Simulation summary

rVV10 gives intermetallic V₂Sn (space group I4/mmm, #139) a D(E) averaged from about 0.2 eV below to about 0.2 eV above EF of 0.705 states/eV per atom and an average electron speed at the Fermi level of 3.160 10⁵ m/s.

DFT (PBEsol) gives intermetallic LuAgZn₂ (space group R3̄m, #166) (using the LaAgZn₂ cell parameters) a D(E) averaged from about 0.2 eV below to about 0.2 eV above EF of 0.693 states/eV per atom, an average electron speed at the Fermi level of 5.643 10⁵ m/s, a ħω_p (directional average) of 5.842 eV, an ωp (basal plane) of 6.304 eV, an ωp ∥ c of 4.784 eV and a direction-averaged resistivity scaling figure of merit (ρ0λ) of 9.906 10⁻¹⁶ Ω m².

r2SCAN+SOC gives As1 Pt1 Te1 (space group Pmn2₁, #31) a D(E) averaged from about 0.2 eV below to about 0.2 eV above EF of 0.517 states/eV per atom.

MS1 predicts that B2 VRu (space group Pm-3m) has a D(E) averaged from about 0.2 eV below to about 0.2 eV above EF of 1.536 states/eV per atom and an average electron speed at the Fermi level of 3.289 10⁵ m/s.

HSEsol predicts that RuRh4Ga5 (space group P4/mmm) has a D(E) averaged from about 0.2 eV below to about 0.2 eV above EF of 0.181 states/eV per atom.

DFT-LDA predicts that intermetallic NbIrCo (space group P6₃/mmc, #194) (+1.2% axial strain in the [112̄0] direction) has a D(E) averaged from about 0.2 eV below to about 0.2 eV above EF of 0.761 states/eV per atom, a strain energy Es of 2.197 meV/atom and a tension-positive uniaxial stress of 4.495 GPa.

HISS gives intermetallic RuCo₂Ni₂ (space group R3̄m, #166) ((0001)-plane biaxial strain: +1.6%) a D(E) averaged from about 0.2 eV below to about 0.2 eV above EF of 0.410 states/eV per atom, a near-EF spin polarization of -40.05 % and a maximum spin magnetic moment on a single atom of 1.870 Bohr magnetons.

r2SCAN meta-GGA predicts that Pt2Rh3Al5 (space group P4/mmm) has a D(E) averaged from about 0.2 eV below to about 0.2 eV above EF of 0.392 states/eV per atom.

OFR2 predicts that Ba4 Ge1 P1 (space group P4/mmm, #123) (applied [110]–[001] shear of +5.4%) has a D(E) averaged from about 0.2 eV below to about 0.2 eV above EF of 0.669 states/eV per atom, a strain energy Es of 1.831 meV/atom and a shear stress of 0.376 GPa.

HSE06 hybrid DFT predicts that niobium nickel silicide (NbNiSi) (space group P4/nmm, #129) has a D(E) averaged from about 0.2 eV below to about 0.2 eV above EF of 0.604 states/eV per atom.

AM05 gives tantalum zirconium carbide (Ta₅ZrC₃) (space group P3m1, #156) a D(E) averaged from about 0.2 eV below to about 0.2 eV above EF of 0.435 states/eV per atom.

DFT (PBEsol) gives ordered InAs₀.₂₅P₀.₇₅ (space group Pm3̄m, #221) (+2% axial strain in the [110] direction) a D(E) averaged from about 0.2 eV below to about 0.2 eV above EF of 0.565 states/eV per atom, a strain energy Es of 1.855 meV/atom and a tension-positive uniaxial stress of 1.461 GPa.

BEEF-vdW predicts that H2 Hg2 O3 (space group P3̄m1, #164) has a D(E) averaged from about 0.2 eV below to about 0.2 eV above EF of 0.300 states/eV per atom, an elastic stiffness c11 of 68.07 GPa, an elastic stiffness c12 of 49.03 GPa, an elastic stiffness c13 of 14.48 GPa, an elastic stiffness c33 of 35.11 GPa and an elastic stiffness c44 of 1.52 GPa.

DFT (PBEsol) predicts that intermetallic Ti₄RhPd (space group P4/mmm, #123) has a D(E) averaged from about 0.2 eV below to about 0.2 eV above EF of 0.680 states/eV per atom, a Hill shear modulus of 72.11 GPa, a VRH Young's modulus of 188.8 GPa, an elastic stiffness c11 of 251.5 GPa, an elastic stiffness c12 of 122.1 GPa and an elastic stiffness c13 of 134.1 GPa.

HISS+SOC predicts that intermetallic VAgZn₂ (space group P4/mmm, #123) (using the VAgAl₂ cell parameters) has a D(E) averaged from about 0.2 eV below to about 0.2 eV above EF of 0.271 states/eV per atom and an average electron speed at the Fermi level of 6.095 10⁵ m/s.

DFT-LDA predicts that Pt7Ag (space group Fm-3m) (on the lattice of Pt7Ni) (remark: doubtful) has a D(E) averaged from about 0.2 eV below to about 0.2 eV above EF of 1.288 states/eV per atom.

WC gives lutetium monosilicide (space group Cmcm, #63) (using the HfSi cell parameters) a D(E) averaged from about 0.2 eV below to about 0.2 eV above EF of 0.577 states/eV per atom.

rev-vdW-DF2 gives intermetallic NiAuSn (space group I4/mmm, #139) (+0.75% axial strain in the [100] direction) a D(E) averaged from about 0.2 eV below to about 0.2 eV above EF of 0.668 states/eV per atom.

DFT-LDA gives tantalum titanium carbide (TaTiC) (space group Cm, #8) a D(E) averaged from about 0.2 eV below to about 0.2 eV above EF of 0.791 states/eV per atom.

AM05 gives intermetallic Ta₂V₃ (space group Fmmm, #69) a D(E) averaged from about 0.2 eV below to about 0.2 eV above EF of 1.385 states/eV per atom.

vdW-DF-cx gives SrPtGe3 (space group I4mm) (at 5 GPa) a D(E) averaged from about 0.2 eV below to about 0.2 eV above EF of 0.314 states/eV per atom.

r2SCAN meta-GGA predicts that Ru4Zn2GaGe (space group P4/mmm) has a D(E) averaged from about 0.2 eV below to about 0.2 eV above EF of 1.034 states/eV per atom.

r2SCAN+rVV10 gives L12 VNi₃ a D(E) averaged from about 0.2 eV below to about 0.2 eV above EF of 0.991 states/eV per atom, an average electron speed at the Fermi level of 1.886 10⁵ m/s, a near-EF spin polarization of 93.33 % and a maximum spin magnetic moment on a single atom of 1.089 Bohr magnetons.

r2SCAN+D3(BJ) gives Pt1 Se1 Te1 (space group P3̄m1, #164) a D(E) averaged from about 0.2 eV below to about 0.2 eV above EF of 0.356 states/eV per atom.

DFT-LDA gives ordered Zr₂.₅Ti₀.₅Sn (space group I4/mmm, #139) a D(E) averaged from about 0.2 eV below to about 0.2 eV above EF of 1.180 states/eV per atom.

HSEsol gives RhPt2Zn (space group Cmmm) (-4.5% biaxial strain in the (001) plane, other dimensions held) a D(E) averaged from about 0.2 eV below to about 0.2 eV above EF of 0.494 states/eV per atom, an average electron speed at the Fermi level of 6.806 10⁵ m/s, a strain energy Es of 120.2 meV/atom and an average in-plane stress (σxx + σyy)/2 (tensile > 0) of -35.25 GPa.

r2SCAN meta-GGA predicts that As2 Ga1 N2 Sb3 (space group Amm2, #38) has a D(E) averaged from about 0.2 eV below to about 0.2 eV above EF of 0.139 states/eV per atom.

optB86b-vdW gives titanium nickel silicide (TiNi₂Si₂) (space group I4/mmm, #139) a D(E) averaged from about 0.2 eV below to about 0.2 eV above EF of 0.781 states/eV per atom.

revTPSS gives intermetallic Bi₂Ir (space group Fm3̄m, #225) a D(E) averaged from about 0.2 eV below to about 0.2 eV above EF of 0.534 states/eV per atom and an average electron speed at the Fermi level of 7.560 10⁵ m/s.

r2SCAN meta-GGA predicts that intermetallic Cu₃Al (space group I4/mmm, #139) has a D(E) averaged from about 0.2 eV below to about 0.2 eV above EF of 0.299 states/eV per atom, an average electron speed at the Fermi level of 10.13 10⁵ m/s, a Hill shear modulus of 47.98 GPa, a VRH Young's modulus of 130.1 GPa, an energy relative to the Fm3̄m phase of -11.37 meV/atom and a Poisson's ratio νH in the Hill approximation of 0.356. When Cu3Al (bcc, Im-3m) is measured, the Young's modulus is 81.4 GPa (polycrystal, 873 K).

DFT-LDA gives intermetallic RuCo₂Al₃ (space group P4/mmm, #123) a D(E) averaged from about 0.2 eV below to about 0.2 eV above EF of 0.456 states/eV per atom.

DFT (PBEsol) gives intermetallic PtCuAgZn (space group P4mm, #99) a D(E) averaged from about 0.2 eV below to about 0.2 eV above EF of 0.270 states/eV per atom, an average electron speed at the Fermi level of 9.274 10⁵ m/s, a Hill shear modulus of 49.30 GPa, a VRH Young's modulus of 134.2 GPa, an elastic stiffness c11 of 229.4 GPa and an elastic stiffness c12 of 115.8 GPa.